compound	space group	functional	result
K2NaGaP2	Ibam	r2SCAN+rVV10	elastic constant (C11) 47.0 GPa; elastic constant (C12) 18.5 GPa; elastic constant (C13) 11.1 GPa; elastic constant (C22) 48.8 GPa; elastic constant (C23) 18.9 GPa; elastic constant (C33) 67.4 GPa
ordered Ga0.75Al0.25	No. 139	r2SCAN	mean Bader charge (Ga) -0.23 e; mean Bader charge (Al) 0.68 e
Sr3Pd4Ga4	No. 217	r2SCAN	bulk modulus 76 GPa
Sc4Rh2PdIn	No. 166	r2SCAN	reflectance (450 nm) 33 %; reflectance (550 nm) 33 %; reflectance (633 nm) 39 %; reflectance (650 nm) 43 %
TiIrSn	No. 62	r2SCAN	electrons per atom (filled shells, Sn 5p) 3.0; band centre from the Fermi level (filled shells, Sn 5p) -3.88 eV
AgPdPt2O6	No. 65	r2SCAN	interband ε2 (0.5 eV) 4.3; interband ε2 (0.75 eV) 5.4; interband ε2 (1 eV) 2.7; interband ε2 (1.25 eV) 2.4; interband ε2 (1.5 eV) 1.6; interband ε2 (2 eV) 9.9
NiBi4	No. 125	r2SCAN+rVV10	states at the Fermi level 0.49 per eV per atom
Zr6NbPd5	Immm	r2SCAN	plasma frequency 3.73 eV; rms Fermi velocity 3.20 ×10⁵ m/s; resistivity times mean free path 12.0 ×10⁻¹⁶ Ω m²; lowest plasma frequency 3.42 eV; highest plasma frequency 3.93 eV; resistivity times mean free path along best axis 10.6 ×10⁻¹⁶ Ω m²